First-principles data

gaseous Hdmap⁺, doublet, cation of: 1-dimethylamino-2-propanol / ωB97X-D3(BJ) / distance between bonded carbon and nitrogen atoms: 1.443 angstrom